Computed values

When Ga-for-Mo substitution in amorphous MoN (arithmetic mean over sites) is calculated with PBEsol on r2SCAN geometries (remark: not checked against measurements; a learned potential made the glass; other atoms move most in some hops; only 2 sites gave a value; sites were chosen for an easy hop of the host's atom), the Em (hop into adjacent Mo vacancy) is 0.64 eV.